Calculated properties

crystal	case	theory	remark	log10 k_−1 (k_−1 in s⁻¹, reverse step, ZPE-corrected) at 125 °C	log10 k_−1 (k_−1 in s⁻¹, reverse step, ZPE-corrected) at 400 °C
nitrogen vacancy near the Al2O3/GaN(0001) interface	4.1 Å into the GaN from interface 1, the Ga face, (0001), of GaN against Al2O3, total charge +1, reaction: the N vacancy + H2 → 2 H on its cations	HISS + transition-state theory with a kT/h prefactor	one path at one site in one model; the H2 is bound to the site; not checked against measurements	-14.6	-3.1
a Ga dangling bond (backed by three N) near the interface of SiO2 on the polar faces of Al0.25Ga0.75N	0.6 Å into the Al0.25Ga0.75N from interface 1, the metal face, (0001), of Al0.25Ga0.75N against SiO2, total charge 0, reaction: among the atoms of Ga• + HF, a step that breaks O-H and forms O-H	RPBE + transition-state theory with a kT/h prefactor	one path at one site in one model; a more direct path may be much lower; more than one step, with one saddle converged; not checked against measurements	10.2	11.6
Si₂O≡Si• defect at the SiO2/Si0.75Ge0.25(001) interface, Si0.75Ge0.25 pseudomorphic to Si	0.7 Å into the Si0.75Ge0.25 from interface 2, total charge 0, reaction: Si-H + HF → Si-F + H2	HISS + transition-state theory with a kT/h prefactor	one path at one site in one model; an end point may not be fully relaxed; the products have a lower arrangement; not checked against measurements	-7.7	0.9
a Si dangling bond (backed by two Si and one O) near the interface of SiO2 on Si(001)	1.2 Å into the Si from interface 1, total charge 0, reaction: Si• + H2O → Si-OH + H	r2SCAN + transition-state theory with a kT/h prefactor	one path at one site in one model; the released atom ends up bonded, not free; an end point may not be fully relaxed; more than one step, with one saddle converged; not checked against measurements	-2.2	4.2
a-ZrO2/a-SiO2 interface with a nearby oxygen vacancy	1.2 Å into the amorphous ZrO2 from interface 1, total charge 0, reaction: the O vacancy + H2 → 2 H on its cations	HSE06 + transition-state theory with a kT/h prefactor	one path at one site in one model; the bonds that change differ from those named; the H2 is bound to the site; may include a change elsewhere in the stack; not checked against measurements	-7.2	1.2
DB_Si (Ge2Si back-bond configuration) near the Si0.75Ge0.25(001)/SiO2/HfO2 interface (Si0.75Ge0.25 at the in-plane lattice constant of Si)	0.6 Å into the Si0.75Ge0.25 from interface 4, the lower (001) face of Si0.75Ge0.25 against SiO2, total charge 0, reaction: Si-H + HF → Si-F + H2	HSE06 + transition-state theory with a kT/h prefactor	one path at one site in one model; the products have a lower arrangement; not checked against measurements	-10.8	-0.9
a-Al2O3/a-InGa3Zn2O8 interface with a nearby oxygen vacancy	0.4 Å into the amorphous Al2O3 from interface 2, total charge +1, reaction: H in the O vacancy → the vacancy + H on a nearby anion	HSE06 + transition-state theory with a kT/h prefactor	one path at one site in one model; the products have a lower arrangement; not checked against measurements	10.2	11.5
regular silicon-silicon bond near the interface of Si4O5N2 on Si(001)	1.0 Å into the Si from interface 1, total charge +1, reaction: among the atoms of Si-H-Si, a step that breaks Si-H and Si-H and forms Si-Si and O-H	r2SCAN + transition-state theory with a kT/h prefactor	one path at one site in one model; a more direct path may be much lower; the products have a lower arrangement; not checked against measurements	8.1	10.3
a Ga dangling bond (backed by two Sb and one O) near the interface of Al2O3 on Ga-terminated GaSb(001)	0.2 Å into the GaSb from interface 1, the upper cation-terminated (001) face of GaSb against Al2O3, total charge 0, reaction: Ga• + H2 → Ga-H + H	r2SCAN + transition-state theory with a kT/h prefactor	one path at one site in one model; the released atom ends up bonded, not free; the products have a lower arrangement; not checked against measurements	3.8	7.8
a-HfO2/a-In3GaZn2O8 interface with a nearby oxygen vacancy	0.5 Å into the amorphous In3GaZn2O8 from interface 2, total charge 0, reaction: the O vacancy + H2 → 2 H on its cations	r2SCAN + transition-state theory with a kT/h prefactor	one path at one site in one model; may include a change elsewhere in the stack; a lower spin state wasn't relaxed; not checked against measurements	0.0	5.5
ordinary bond between two C atoms close to where SiO2 meets the polar faces of 4H-SiC (interface model 4)	1.1 Å into the 4H-SiC from interface 1, the Si face, (0001), of 4H-SiC against SiO2, total charge +1, reaction: among the atoms of C-H-C, a step that breaks C-H and forms C-C and O-H	HSE06 + transition-state theory with a kT/h prefactor	one path at one site in one model; a more direct path may be much lower; the products have a lower arrangement; not checked against measurements	-3.2	3.6
defect-free O site near the all-amorphous interface of HfO2 on InGaZnO4	1.8 Å into the amorphous HfO2 from interface 1, total charge +1, reaction: O-H → H on another O, sought towards the channel's middle	r2SCAN + transition-state theory with a kT/h prefactor	one path at one site in one model; not checked against measurements	8.1	10.3
defect-free O site near the all-amorphous interface of Al2O3 on InGaZnO4	2.4 Å into the amorphous InGaZnO4 from interface 1, total charge +1, reaction: O-H → H on another O, sought towards the channel's middle	HISS + transition-state theory with a kT/h prefactor	one path at one site in one model; may include a change elsewhere in the stack; the products have a lower arrangement; not checked against measurements	9.1	10.9
a-HfO2/a-In2O3 interface with a nearby oxygen vacancy	2.4 Å into the amorphous In2O3 from interface 1, total charge 0, reaction: the O vacancy + H2 → 2 H on its cations	HISS + transition-state theory with a kT/h prefactor	one path at one site in one model; a route with other bond changes is lower; an end point may not be fully relaxed; may include a change elsewhere in the stack; not checked against measurements	1.6	6.4
Si2N2O/Si(001) interface	Si dangling bond (backed by three Si, a centre of the Pb family) near the interface, 0.8 Å into the Si from interface 1, total charge +1, reaction: Si-H → bare Si + H in a nearby bond	HSE06 + transition-state theory with a kT/h prefactor	one path at one site in one model; this method missed its lab check	2.6	7.1
Ge dangling bond back-bonded to two Ge and one O near the GeO2/Ge(001) interface	0.9 Å into the Ge from interface 1, total charge 0, reaction: Ge-H + H′2 → Ge-H′ + HH′	r2SCAN+rVV10 + transition-state theory with a kT/h prefactor	one path at one site in one model; an end point may not be fully relaxed; more than one step, with one saddle converged; the path dips below its end; not checked against measurements	-20.1	-6.4
a regular O atom near the interface of amorphous Al2O3 on β-Ga2O3(-201)	2.6 Å into the amorphous Al2O3 from interface 2, total charge +1, reaction: O-H → H on another O, sought towards the channel's middle	HSE06 + transition-state theory with a kT/h prefactor	one path at one site in one model; the products have a lower arrangement; not checked against measurements	4.1	7.9
defect-free O site near the all-amorphous interface of HfO2 on InGa3Zn2O8	0.1 Å into the amorphous HfO2 from interface 2, total charge +1, reaction: O-H → H on another O, sought towards the channel's middle	HISS + transition-state theory with a kT/h prefactor	one path at one site in one model; not checked against measurements	7.0	9.6
regular O atom near the interface between a-Al2O3 and the bixbyite-structure In2O3(001) beneath it	3.1 Å into the amorphous Al2O3 from interface 2, total charge +1, reaction: O-H → H on another O, sought towards the channel's middle	HISS + transition-state theory with a kT/h prefactor	one path at one site in one model; may include a change elsewhere in the stack; the products have a lower arrangement; not checked against measurements	5.7	8.8
arsenic dangling bond with two Ga back-bond neighbors near the interface between Al2O3 and As-terminated GaAs(001)	0.7 Å into the GaAs from interface 1, the upper As-terminated (001) face of GaAs against Al2O3, total charge +1, reaction: As-H + H in a bond of the channel → bare As + H2	HISS + transition-state theory with a kT/h prefactor	one path at one site in one model; the bonds that change differ from those named; an end point may not be fully relaxed; more than one step, with one saddle converged; not checked against measurements	-7.6	1.0
As_2O≡Ga• near Al2O3 on cation-terminated In0.5Ga0.5As(001)	0.5 Å into the In0.5Ga0.5As from interface 1, the upper cation-terminated (001) face of In0.5Ga0.5As against Al2O3, total charge 0, reaction: Ga-H → bare Ga + H in a nearby bond	HSE06 + transition-state theory with a kT/h prefactor	one path at one site in one model; the bonds that change differ from those named; the products have a lower arrangement; not checked against measurements	7.7	10.1
oxygen vacancy near the Al2SiO5/GaN(0001) interface	0.8 Å into the amorphous Al2SiO5 from interface 1, the Ga face, (0001), of GaN against Al2SiO5, total charge +1, reaction: H in the O vacancy → the vacancy + H on a nearby anion	r2SCAN + transition-state theory with a kT/h prefactor	one path at one site in one model; the products have a lower arrangement; not checked against measurements	1.1	6.2
gallium dangling bond back-bonded to three nitrogen atoms near the interface of Al2O3 with the (0001) surface of Al0.25Ga0.75N	0.9 Å into the Al0.25Ga0.75N from interface 1, the Ga face, (0001), of Al0.25Ga0.75N against Al2O3, total charge 0, reaction: Ga-H + H2O → Ga-OH + H2	RPBE + transition-state theory with a kT/h prefactor	one path at one site in one model; the products have a lower arrangement; not checked against measurements	4.1	7.9
threefold-coordinated As with a dangling bond (bonded to three Ga) near the HfO2/GaAs(110) interface	1.3 Å into the GaAs from interface 1, the upper (110) face of GaAs against HfO2, total charge 0, reaction: As• + H2 → As-H + H	LC-ωPBE + transition-state theory with a kT/h prefactor	one path at one site in one model; the released atom ends up bonded, not free; an end point may not be fully relaxed; not checked against measurements	10.9	11.9